crystal & space group & theory & energy of mixing from YNbO4 and LuNbO4 in the P21 structure [meV/atom] \\
\hline
YLuNb2O8 (yttrium lutetium niobium oxide) & #1 & PBE & 1.825 \\